| crystal | symmetry | system | theory | remark | result |
|---|---|---|---|---|---|
| aqueous-phase scission of the germanium–oxygen bond in GeF$_{3}$-OGe(OH)$_{3}$ (a molecular model for GeO$_{2}$) by HF | - | 3 additional explicit water molecules, 1 M etchant, associative mechanism | r2SCAN-D4/SMD//B3LYP-D4 | this method missed its lab check | Gibbs energy change from the separated reactants to the fifth transition state (Ge–O bond rupture) at 25 °C -30.9 kJ mol⁻¹; free energy of the product complex with respect to the isolated reactants at 25 °C -66.1 kJ mol⁻¹ |
| (0001) face of 4H-SiC with a single hydrogen atom on every outermost silicon | - | reaction Si-H* + MoO2Cl2 → Si-MoO2Cl* + HCl, simulation cell cross-section 0.98 nm² | HSE06-D3(BJ)//r2SCAN+rVV10 | not checked against measurements; on the hexagonally stacked one of this polytype's two terraces | ΔE, separated reactants → adsorbed products 0.57 eV; reaction energy between isolated reactants and isolated products 0.84 eV; gaseous product desorption energy 0.27 eV |
| tantalum trialuminide (Al$_{3}$Ta) | I4/mmm, no. 139 | Ta self-interstitial, D0₂₂ phase | RPBE + transition-state theory with r2SCAN vibrations | the same calculation in r2SCAN missed its lab check on diffusion in compounds; its lowest form is Ta on Al's site plus Al interstitial | log10 of the basal-plane defect diffusion coefficient in cm²/s at 300 °C -20.2 |
| electron-impact dissociative attachment of PHBr$_{2}$ gas forming PHBr and Br⁻ | - | - | B2GP-PLYP-D3(BJ)//ωB97X-D3(BJ) | not checked against measurements | 0 K thermochemical threshold energy -0.62 eV |